Simulation summary

[r2SCAN] SnSiC2 (P63mc): direction-averaged hole mass mh (harmonic mean) = 0.481 mₑ, G_VRH = 122.8 GPa, Hill-averaged Young's modulus = 298.3 GPa, C11 = 348.7 GPa, C12 = 95.17 GPa
[PBEsol] Cu2 In1 O4 Sc1 (C2/m) (remark: doubtful): direction-averaged hole mass mh (harmonic mean) = 3.767 mₑ
[SCAN] Li2 Nb1 O6 Ta1 (C2), (100) in-plane biaxial strain of +2%, no out-of-plane cell relaxation: direction-averaged hole mass mh (harmonic mean) = 1.609 mₑ
[PBE] O4 Si1 Zr1 (Imm2) (remark: doubtful): direction-averaged hole mass mh (harmonic mean) = 2.829 mₑ
[PBE] Cd2 O7 P2 (C2/m): direction-averaged hole mass mh (harmonic mean) = 1.627 mₑ, G_VRH = 38.06 GPa, Hill-averaged Young's modulus = 101.7 GPa, isotropic Poisson ratio (VRH) = 0.336, longitudinal acoustic velocity (polycrystalline average) = 5.763 km/s
[r2SCAN] orthorhombic LaYO₃ (remark: doubtful): direction-averaged hole mass mh (harmonic mean) = 1.793 mₑ
[GLLB-SC] Cl1 I1 Tl2 (Amm2), -4.5% uniaxial deformation along [100]: direction-averaged hole mass mh (harmonic mean) = 0.370 mₑ
[PBE] Ca1 Na5 P3 Sr1 (I4̄m2): direction-averaged hole mass mh (harmonic mean) = 0.848 mₑ